O2SiSnSr6 (Fm-3m) by DFT-r2SCAN (remark: doubtful: the cell and its end members may not have kept one structure) -> energy of mixing from Sr3SnO and Sr3SiO in the Pm-3m structure 4.458 meV/atom